Task: estimate the DFT-r2SCAN result for hexagonal Gd2Mg3Cd [P6_3/mmc, hexagonal].
Answer: surface energy of the lowest termination of the easiest face 0.87 J/m²

Task: estimate the r²SCAN+rVV10 result for triclinic Ag8PtIn7Te8Se8 [P1, triclinic].
Answer: density 6.17 g/cm³, energy above competing phases 80 meV/atom and cohesive energy 3.20 eV/atom

Q: What does r²SCAN+rVV10 give for rhombohedral InGa4Sb5 [R3m, rhombohedral]?
A: The computed band gap is 0.10 eV.

Task: estimate the G0W0 with the Wannier-Mott model (from r²SCAN) result for rhombohedral MgTiN2 [R-3m, rhombohedral] (remark: estimated for the indirect exciton, with the direct one at 2.47 eV, and with the binding by the Wannier-Mott model).
Answer: computed optical gap by G0W0 and the Bethe-Salpeter equation 1.29 eV

Q: What does HSE06 without dispersion (on r²SCAN+D4's structures) give for monoclinic As2O3 (arsenic(III) oxide) [P2_1, monoclinic] (scheme: MBD-FI, parts: layers)?
A: The exfoliation energy in HSE06 without a dispersion term is -0.6 meV/Å².

Q: What does DFT-r2SCAN give for cubic MgRh2Si [Fm-3m, cubic]?
A: The formation energy is -0.80 eV per atom.

Q: What does DFT-HSE06 give for trigonal NdHfSbO6 [P312, trigonal] (remark: 4f levels left out)?
A: The computed least direct gap is 5.42 eV.

Q: What does DFT-r2SCAN give for the (151) surface of orthorhombic Y5Ge6 [Cmmm, orthorhombic]?
A: The work function is 3.68 eV.

Q: What does r²SCAN+rVV10 give for zinc-blende GaAs [F-43m]?
A: The elongation of the equilibrium shape is 1, the flatness of the equilibrium shape is 1, the share of the equilibrium shape on its main form of face is 94 %, the mean surface energy of the equilibrium shape is 0.87 J/m², the formation energy of a 5 nm particle is -0.281 eV per atom and the sphericity of the equilibrium shape is 0.92.
In experiments on it, the surface energy is 0.86 J/m² (zinc-blende, (110) face).

Q: What does r²SCAN+rVV10 give for the (101) surface of orthorhombic ZrP2S7 [Fddd, orthorhombic]?
A: The surface energy is 0.26 J/m².

Q: What does DFT-r2SCAN give for hexagonal Nb4Cu3 [P6/mmm, hexagonal]?
A: The volume is 15.2 Å³ per atom.

Q: What does DFT-HSE06 give for tetragonal ZnBeO2 [I-42d, tetragonal]?
A: The least vertical distance from the electrons' band to the next, near its edge, in HSE06, up to 5 eV is 2.78 eV.